bare amorphous InGaZnO4, O atom (bonded to C, and to Zn of the surface) of intact adsorbed dicobalt hexacarbonyl tert-butylacetylene, coverage 0.86 per nm² by r2SCAN ΔSCF on r2SCAN+rVV10 geometries (remark: its lab check passed, but had no case like this; one small patch, and a learned potential made the glass) => O 1s core ionization energy (relative to the vacuum level of the surface with no adsorbate, calibrated using one experimental peak) 539.68 eV, O 1s chemical shift referenced to the substrate's own O 1s line 3.65 eV, O 1s XPS shift due to initial-state effects, measured from the substrate's own peak 3.06 eV, O 1s final-state shift vs. the substrate line 0.59 eV
p(2×1)-O/Mo(110) (0.5 ML, threefold hollow), surface O atom (bonded to 3 Mo, and to Al of the adsorbate; 0.2 Å above the adsorbate-free surface's top heavy atom; one of 2 alike) beside reacted AlMe3 (split into C2H6Al (on O) and CH3 (on Mo)), coverage 0.89 per nm² by r2SCAN ΔSCF on r2SCAN+rVV10 geometries (remark: its lab check passed, but had no case like this; other products may be lower) => E<sub>B</sub>(O 1s) (E<sub>F</sub> = 0, calibrated to one experimental line) 530.76 eV
dried amorphous SiO2, with strained, exposed Si and 1.4 free OH per nm², surface O atom (bonded to Si, and to Si of the adsorbate; 0.8 Å below the adsorbate-free surface's top heavy atom) beside reacted SiH2I2 (split into HI2Si (on O) and H (on Si)), coverage 0.69 per nm² by PBEsol ΔSCF on r2SCAN+rVV10 geometries (remark: its lab check passed, but had no case like this; one small patch, and a learned potential made the glass; the surface is metastable, as it has a lower form; other products may be lower) => O 1s core ionization energy (relative to the vacuum level of the surface with no adsorbate, calibrated using one experimental peak) 537.84 eV, O 1s chemical shift referenced to the substrate's own O 1s line -0.34 eV
Ir(111), with a quarter layer of O in fcc hollows (2×2), surface O atom (bonded to Ir, and to Si of the adsorbate; 0.8 Å above the adsorbate-free surface's top heavy atom) beside reacted SiH2 (split into SiH (on Ir and O) and H (on Ir)), coverage 0.98 per nm² by PBEsol ΔSCF on r2SCAN+rVV10 geometries (remark: its lab check passed, but had no case like this; other products may be lower) => E<sub>B</sub>(O 1s) (E<sub>F</sub> = 0, calibrated to one experimental line) 529.26 eV
Al<sub>2</sub>O<sub>3</sub>(0001) (α phase, clean surface), surface O atom (bonded to 3 Al, and to Zr of the adsorbate; 0.1 Å below the adsorbate-free surface's top heavy atom; one of 2 alike) beside intact adsorbed ZrCp(NMe2)3, coverage 0.73 per nm² by r2SCAN ΔSCF on r2SCAN+rVV10 geometries (remark: its lab check passed, but had no case like this; partly dissociated, with a bond stretched by over 18%; at best metastable, as a reacted form is lower) => O 1s core ionization energy (relative to the vacuum level of the surface with no adsorbate, calibrated using one experimental peak) 535.44 eV, O 1s chemical shift referenced to the substrate's own O 1s line 0.10 eV, O 1s XPS shift due to initial-state effects, measured from the substrate's own peak 0.17 eV, O 1s final-state shift vs. the substrate line -0.07 eV
bare m-HfO<sub>2</sub>(-111) surface, surface O atom (bonded to 2 Hf, and to Hf of the adsorbate; level with the adsorbate-free surface's top heavy atom) beside intact adsorbed HfCl4, coverage 0.76 per nm² by HSE06 ΔSCF on r2SCAN+rVV10 geometries (remark: its lab check passed, but had no case like this; partly dissociated, with a bond stretched by over 18%) => O 1s core ionization energy (relative to the vacuum level of the surface with no adsorbate, calibrated using one experimental peak) 535.63 eV, O 1s chemical shift referenced to the substrate's own O 1s line 0.15 eV
Ru(0001) (clean surface), O atom (in C13H17HfO; bonded to C and Hf, and to Ru of the surface) of reacted Hf(MeCp)2Me(OMe) (split into C13H17HfO (on Ru) and CH3 (on Ru)), coverage 0.63 per nm² by PBEsol ΔSCF on r2SCAN+rVV10 geometries (remark: its lab check passed, but had no case like this; other products may be lower) => E<sub>B</sub>(O 1s) (E<sub>F</sub> = 0, calibrated to one experimental line) 531.80 eV
β-Si<sub>3</sub>N<sub>4</sub>(0001) (6.0 NH<sub>2</sub>/nm², 6.0 NH/nm²), O atom (in C4H8O; bonded to C, and to Si of the surface) of reacted butanal (turned into C4H10NO (with NH2 from the slab, on Si)), coverage 0.67 per nm² by HSE06 ΔSCF on r2SCAN+rVV10 geometries (remark: its lab check passed, but had no case like this; other products may be lower) => O 1s core ionization energy (relative to the vacuum level of the surface with no adsorbate, calibrated using one experimental peak) 535.76 eV
ZrO<sub>2</sub>(-111) (monoclinic, hydroxylated, bridging OH at 4.5 nm⁻²), surface O atom (bonded to O and 3 Zr; 1.1 Å below the adsorbate-free surface's top heavy atom) beside reacted F2 (split into 2 × F (on Zr)), coverage 0.75 per nm² by r2SCAN ΔSCF on r2SCAN+rVV10 geometries (remark: its lab check passed, but had no case like this; other products may be lower; less sure, as electrons probably drifted into a level that the hole pulls down) => O 1s core ionization energy (relative to the vacuum level of the surface with no adsorbate, calibrated using one experimental peak) 537.71 eV, O 1s chemical shift referenced to the substrate's own O 1s line 3.05 eV, O 1s final-state shift vs. the substrate line 0.68 eV
amorphous Al2O3 between W(110) electrodes, O atom (bonded to 3 Al at 1.79 to 1.82 Å; 3.5 Å into the amorphous Al2O3 from the electrode's outer plane) in a stack by PBEsol ΔSCF on r2SCAN geometries (remark: atoms' shifts narrowly missed their lab check; one small model of the interface; the stack has a lower, rebuilt form; the oxide's binding energies are probably too high) => E<sub>B</sub>(O 1s) relative to E<sub>F</sub>, calibrated to one measured peak 531.43 eV
H-terminated Si(100)-(2×1) (one H per dimer atom), O atom (in O3Ru; bonded to Ru, and to 2 Si of the surface; one of 2 alike) of reacted RuO4 (split into O2Ru (on Si) and 2 × O (on Si)), coverage 0.85 per nm² by HSE06 ΔSCF on r2SCAN+rVV10 geometries (remark: its lab check passed, but had no case like this; other products may be lower) => O 1s core ionization energy (relative to the vacuum level of the surface with no adsorbate, calibrated using one experimental peak) 536.19 eV
bare NiAl(110), O atom (bonded to H and C, and to Al of the surface; donating an H bond to O) of intact adsorbed hexafluoroacetylacetone (enol), coverage 1.08 per nm² by r2SCAN ΔSCF on r2SCAN+rVV10 geometries (remark: its lab check passed, but had no case like this) => E<sub>B</sub>(O 1s) (E<sub>F</sub> = 0, calibrated to one experimental line) 533.18 eV